Relaxed structures from a DFT study of randomly placed Ti atoms on W sites in WC (P-6m2); 2.9 per 100 lattice sites, or 6% of the W sites

They can include metastable forms, forms that only their symmetry keeps from distorting, and reference structures, such as a clean host or a free molecule. Many lattices were held, and may come from another functional. Learned potentials proposed many of the starting structures, and made any amorphous part.

A periodic cell (102 C, 6 Ti and 96 W atoms), relaxed in PBEsol with the lattice free:
204
Lattice="8.7007 -0.0024 -8.472 5.7987 10.0412 5.649 7.2531 -7.5329 8.4724" pbc="T T T"
W 10.153 2.505 -5.666
W 5.801 0 -5.648
W 8.706 0.003 -5.649
C 11.591 -3.359 -4.25
C 8.713 1.667 -4.258
C 7.254 -0.835 -4.232
C 10.159 -0.839 -4.231
C 11.602 1.674 -4.236
C 10.144 4.183 -4.233
W 10.16 -2.516 -2.821
Ti 13.049 -2.516 -2.819
W 2.903 -0.002 -2.824
W 5.805 -0.002 -2.825
W 8.708 0.001 -2.825
W 11.608 -0.003 -2.825
Ti 7.251 2.508 -2.825
W 10.146 2.506 -2.827
W 13.049 2.51 -2.824
W 11.594 5.022 -2.826
W 13.05 7.531 -2.84
C 14.514 -3.358 -1.383
C 8.702 -3.338 -1.386
C 11.585 -3.341 -1.417
C 4.353 -0.844 -1.41
C 7.257 -0.836 -1.414
C 10.158 -0.838 -1.413
C 13.055 -0.83 -1.391
C 5.791 1.664 -1.392
C 8.712 1.667 -1.391
C 11.601 1.676 -1.413
C 14.5 1.675 -1.414
C 7.248 4.192 -1.392
C 10.145 4.181 -1.415
C 13.047 4.185 -1.409
C 11.598 6.694 -1.413
C 14.5 6.693 -1.411
C 13.052 9.202 -1.414
W 15.951 -7.528 0.001
Ti 11.605 -5.025 -0.009
W 14.508 -5.025 0.002
W 7.26 -2.512 0
W 10.157 -2.519 -0.002
W 13.052 -2.513 -0.016
W 15.954 -2.523 0.001
W 2.901 0 0
W 5.801 -0.001 -0.001
W 8.708 0.001 0
W 11.608 0 -0.001
W 14.499 -0.002 0
W 4.347 2.502 -0.002
W 7.25 2.508 -0.019
W 10.149 2.503 -0.002
W 13.046 2.513 0.001
W 15.954 2.511 0.002
W 5.804 5.022 0
W 8.696 5.019 -0.001
W 11.599 5.016 0
W 14.498 5.017 0.018
W 10.148 7.529 0
W 13.056 7.53 -0.001
W 15.949 7.526 0.004
C 13.063 -5.869 1.439
C 15.944 -5.867 1.438
C 8.706 -3.353 1.409
C 14.501 -3.351 1.408
C 5.805 -3.349 1.416
C 11.604 -3.338 1.433
C 17.399 -3.341 1.433
C 1.453 -0.835 1.408
C 4.356 -0.839 1.413
C 7.255 -0.838 1.414
C 10.154 -0.836 1.419
C 13.053 -0.835 1.412
C 15.947 -0.836 1.416
C 2.911 1.667 1.43
C 5.802 1.673 1.41
C 8.699 1.671 1.412
C 11.598 1.673 1.414
C 14.499 1.676 1.414
C 17.405 1.671 1.41
C 4.345 4.186 1.414
C 7.25 4.181 1.412
C 10.147 4.18 1.415
C 13.039 4.176 1.392
C 15.96 4.173 1.391
C 8.7 6.691 1.414
C 11.604 6.692 1.414
C 14.498 6.702 1.388
C 10.147 9.201 1.414
W 8.705 -5.031 2.823
W 11.602 -5.029 2.806
W 14.504 -5.033 2.841
W 4.355 -2.513 2.844
W 7.255 -2.519 2.826
W 10.158 -2.513 2.823
W 13.053 -2.509 2.824
W 15.95 -2.507 2.825
W 18.846 -2.508 2.823
W 2.912 0.002 2.824
W 5.802 0 2.824
W 8.703 -0.001 2.824
W 11.603 0.002 2.825
W 14.502 0.004 2.824
W 17.403 -0.001 2.825
W 4.351 2.51 2.822
W 7.249 2.511 2.822
W 10.148 2.508 2.824
W 13.047 2.512 2.825
W 15.949 2.516 2.827
W 18.857 2.508 2.827
W 5.799 5.025 2.825
W 8.702 5.018 2.824
W 11.604 5.015 2.824
Ti 14.505 5.016 2.828
W 17.4 5.016 2.845
W 7.245 7.526 2.825
W 10.153 7.529 2.826
W 13.058 7.528 2.823
C 10.15 -5.865 4.235
C 13.043 -5.87 4.216
C 5.813 -3.354 4.208
C 8.706 -3.353 4.241
C 11.606 -3.352 4.235
C 14.499 -3.34 4.22
C 4.354 -0.828 4.216
C 7.25 -0.841 4.24
C 10.152 -0.839 4.236
C 13.05 -0.835 4.239
C 15.949 -0.835 4.238
C 5.801 1.676 4.237
C 8.696 1.673 4.235
C 11.596 1.67 4.239
C 14.5 1.675 4.235
C 17.404 1.671 4.24
C 4.346 4.19 4.236
C 7.25 4.183 4.236
C 10.15 4.18 4.237
C 15.953 4.16 4.24
C 18.862 4.177 4.215
C 8.705 6.693 4.237
C 11.604 6.692 4.234
C 7.247 9.203 4.237
C 18.838 -0.842 4.258
C 20.302 1.68 4.259
C 13.04 4.177 4.256
C 5.807 6.69 4.258
W 11.607 -5.033 5.647
W 13.055 -2.515 5.647
W 15.945 -2.517 5.647
W 5.798 -0.002 5.649
W 8.7 -0.001 5.65
W 14.5 -0.001 5.65
W 17.401 -0.005 5.648
W 7.248 2.51 5.649
W 13.046 2.509 5.649
W 15.954 2.514 5.648
W 18.861 2.511 5.65
W 5.802 5.024 5.649
W 11.601 5.015 5.648
W 14.502 5.012 5.632
W 7.252 7.526 5.649
W 5.804 -5.026 5.652
W 8.704 -5.028 5.664
W 7.253 -2.515 5.651
W 10.149 -2.514 5.65
W 11.599 -0.003 5.652
W 10.147 2.506 5.65
W 8.702 5.018 5.651
W 10.152 7.529 5.652
C 7.243 -5.866 7.039
C 10.163 -5.869 7.04
C 8.703 -3.34 7.038
C 11.6 -3.354 7.058
C 7.247 -0.838 7.056
C 10.149 -0.838 7.062
C 13.05 -0.836 7.061
C 15.948 -0.837 7.063
C 8.699 1.673 7.058
C 11.598 1.67 7.062
C 14.497 1.671 7.061
C 17.402 1.673 7.062
C 7.25 4.185 7.061
C 10.15 4.182 7.057
C 13.049 4.181 7.059
C 15.939 4.175 7.081
C 8.701 6.693 7.06
Ti 8.702 -5.025 8.474
W 10.143 -2.513 8.474
W 8.7 -0.005 8.475
W 11.599 -0.004 8.492
W 14.5 -0.006 8.475
W 10.155 2.509 8.475
W 13.045 2.508 8.475
W 15.945 2.506 8.472
W 8.698 5.018 8.478
W 11.605 5.021 8.474
C 10.138 -0.842 9.864
C 13.059 -0.844 9.867
C 11.601 1.683 9.863
C 14.497 1.668 9.888
C 10.153 4.184 9.887
C 13.053 4.18 9.886
Ti 11.6 -0.001 11.298
W 13.045 2.506 11.3
